compound; case; theory; remark; result
an O vacancy near the interface of SiO2 on the polar faces of 4H-SiC; 3.1 Å into the amorphous SiO2 from interface 1, the Si face, (0001), of 4H-SiC against SiO2, total charge 0, reaction: Si-Si + H2O → Si-OH + H-Si; r2SCAN+rVV10; "one path at one site in one model; a route with other bond changes is lower; more than one step, with one saddle converged; not checked against measurements"; energy at the top of the minimum-energy path relative to the unreacted neutral site and isolated H2O 2.62 eV
unbroken, regular Zn-O bond in the vicinity of the a-SiO2-on-a-InGaZnO4 interface (model no. 2); 0.1 Å into the amorphous SiO2 from interface 1, total charge 0, reaction: Zn-O + H2O → Zn-OH + H-O; RPBE; "one path at one site in one model; no saddle lies above both ends; not checked against measurements"; energy at the top of the minimum-energy path relative to the unreacted neutral site and isolated H2O 1.30 eV
normal Si-Si bond near the interface between Si(001) and Si4O5N2; 0.1 Å into the amorphous Si4O5N2 from interface 2, total charge 0, reaction: among the atoms of Si-Si + H2O, a step that breaks Si-Si and O-H and forms Si-H, Si-O and Si-H; RPBE; "one path at one site in one model; a more direct path may be much lower; not checked against measurements"; energy at the top of the minimum-energy path relative to the unreacted neutral site and isolated H2O 2.68 eV
a regular Al-Sn bond near the interface of amorphous Al2O3 on SnO(001); 0.7 Å into the SnO from interface 1, total charge 0, reaction: Al-Sn + H2O → Al-OH + H-Sn; HSE06+D3(BJ); "one path at one site in one model; an end point may not be fully relaxed; not checked against measurements"; "energy at the top of the minimum-energy path relative to the unreacted neutral site and isolated H2O 1.44 eV; energy of the final state with respect to the neutral site plus free H2O 0.02 eV"
regular Hf-O bond near the a-HfO2/a-InGa3Zn2O8 interface; 3.0 Å into the amorphous HfO2 from interface 1, total charge 0, reaction: Hf-O + H2O → Hf-OH + H-O; HSE06; "one path at one site in one model; a route with other bond changes is lower; an end point may not be fully relaxed; may include a change elsewhere in the stack; not checked against measurements"; energy at the top of the minimum-energy path relative to the unreacted neutral site and isolated H2O 1.33 eV